We ran PBEsol on a neutral vacant silicon site in tetragonal Hf$_{4}$CuSi (space group P4/mcc, tetragonal) (24-atom simulation cell) and found that its electronic density of states near the Fermi level (within about 0.4 eV) is 1.032 states/eV per atom.
We ran LDA on Ba3NbFe2O9 (space group P-3m1) (remark: doubtful: the average over energy may be far from the value at the Fermi level itself, and can even change the other way) and found that its electronic density of states near the Fermi level (within about 0.4 eV) is 0.260 states/eV per atom and its spin polarization near the Fermi level is -44.65 %.
We ran HSE06 on hexagonal Zr$_{4}$ZnN$_{3}$ (space group P6$_{3}$/mmc, hexagonal) and found that its electronic density of states near the Fermi level (within about 0.4 eV) is 0.314 states/eV per atom.
When nickel on the palladium site in hexagonal Pd$_{3}$Au$_{3}$Ga$_{2}$ (space group P-62m, hexagonal) (sublattice concentration 1/9) is calculated with r2SCAN+rVV10, the electronic density of states near the Fermi level (within about 0.4 eV) is 0.381 states/eV per atom.
We ran PBEsol on neutral antisite sulfur on the niobium sublattice (site 1 of 2) in trigonal Nb$_{6}$InS$_{8}$ (space group P3, trigonal) (30-atom simulation cell) and found that its electronic density of states near the Fermi level (within about 0.4 eV) is 0.345 states/eV per atom.
When zinc on the aluminum site in tetragonal Ti$_{2}$Pd$_{9}$Al (space group P4/mmm, tetragonal) (sublattice concentration 1/4) is calculated with BEEF-vdW, the electronic density of states near the Fermi level (within about 0.4 eV) is 0.502 states/eV per atom.
When monoclinic Zr$_{5}$SnSb$_{2}$ (space group C2/c, monoclinic) is calculated with HSE06, the electronic density of states near the Fermi level (within about 0.4 eV) is 0.604 states/eV per atom.
When a 2D sheet of Ti$_{2}$SiAsTe$_{2}$ is calculated with HISS, the electronic density of states near the Fermi level (within about 0.4 eV) is 0.247 states/eV per atom.
We ran PBEsol on a neutral vacant iridium site in trigonal HfIr$_{3}$B$_{4}$ (space group P-3, trigonal) (48-atom simulation cell) and found that its electronic density of states near the Fermi level (within about 0.4 eV) is 0.242 states/eV per atom.
We ran PBEsol on beryllium on the nickel site in awaruite (Ni$_{3}$Fe) (sublattice concentration 1/24) and found that its electronic density of states near the Fermi level (within about 0.4 eV) is 0.866 states/eV per atom, its spin polarization near the Fermi level is -59.69 % and its maximum local spin moment is 2.897 μ_B.
When monoclinic CaMg$_{2}$Zn$_{9}$ (space group C2/m, monoclinic) is calculated with r2SCAN, the electronic density of states near the Fermi level (within about 0.4 eV) is 0.264 states/eV per atom.
When tetragonal RuPt$_{2}$CuAl$_{8}$ (space group P422, tetragonal) is calculated with LDA, the electronic density of states near the Fermi level (within about 0.4 eV) is 0.424 states/eV per atom.